Calculated properties

formula  symmetry  case  functional  Ge RMS thermal displacement per Cartesian direction at 298 K from PBEsol [angstrom]
IrGe  Pnma  element: Ge  PBEsol, harmonic  0.079